First-principles data

rhombohedral In7PAs6 (R3m, No. 160) by hybrid DFT (HSE06) => electron effective mass 0.03 m_e
cubic Co4Nb3TaGe4 (P-43m, No. 215) by OFR2 => electron effective mass 0.26 m_e
In2AlGaS4 (I-42m) by BEEF-vdW => electron effective mass 0.25 m_e
monoclinic CaMgBa2Se4 (P2/m, No. 10) by AM05 (remark: doubtful) => electron effective mass 0.42 m_e
Na2Ag2Br3I (P4/mmm) by DFT (PBEsol) => electron effective mass 0.21 m_e
monoclinic Y4CdSe7 (Cm, No. 8) by mBEEF => electron effective mass 0.65 m_e
monoclinic ZnSn2PbS4 (Cm, No. 8) by PBEsol+U => electron effective mass 0.40 m_e
monoclinic CsFr2I3Cl6 (C2/m, No. 12) by r²SCAN+D4 => electron effective mass 0.92 m_e
tetragonal AlIn5As6 (P-4m2, No. 115) by DFT (r2SCAN) => electron effective mass 0.03 m_e
orthorhombic Mg3STe2 (Imm2, No. 44) by DFT (r2SCAN) => electron effective mass 0.23 m_e
monoclinic Rb2SiF2Cl4 (C2/m, No. 12) by DFT (r2SCAN) => electron effective mass 0.62 m_e
Sn4GeTe5 (I4) by DFT (PBEsol) (remark: doubtful: the gap is so narrow that the bands may be inverted) => electron effective mass 0.12 m_e